First-principles data

Q: What does RPBE give for Al diffusion along the Σ19 (331)[1-10] symmetric tilt grain boundary in fcc Cu (remark: the same calculation in r2SCAN missed its lab check)?
A: The migration barrier of the Al_Cu–V_Cu complex in the [1-10] direction is 0.38 eV, the migration barrier of the Al_Cu–V_Cu complex in the [11-6] direction is 0.44 eV, the migration activation energy E<sub>m</sub> of interstitial(cy) Al parallel to [1-10] is 0.40 eV and the migration activation energy E<sub>m</sub> of interstitial(cy) Al parallel to [11-6] is 0.53 eV.